Simulation summary

PW91 predicts that the (100) surface of C54 TiGe2 (Fddd) (3.8 Å film) has a density of states N(E) averaged over approximately EF ± 0.2 eV of 0.691 states/eV per atom. HSE06 gives the neutral point defect Va_{O} (next to 1 Al and 1 Ta) in Ba₂AlTaO₆ (P4/mmm) (40-atom cell) (remark: doubtful: the moment doesn't fit the electron count, so bands are partly filled on this k-mesh) a computed largest spacing between adjacent energy levels near the Fermi level of 2.022 eV, a computed electronic gap between occupied and empty levels of 0.000 eV, a M_tot per cell of 1.5 μB and a max. atomic spin moment ms of 0.103 μB. PBE gives Nb₃CN₂(112̄0) (P6̄m2) (7.5 Å film) a density of states N(E) averaged over approximately EF ± 0.2 eV of 0.627 states/eV per atom. Experimentally, PtS2 (P-3m1) has a formation enthalpy of -26.64 kcal/mol (298 K). LAK predicts that PtS₂ (P3̄m1) (remark: doubtful: it includes the strain energy of another functional's geometry) has an E_form of -0.42 eV per atom.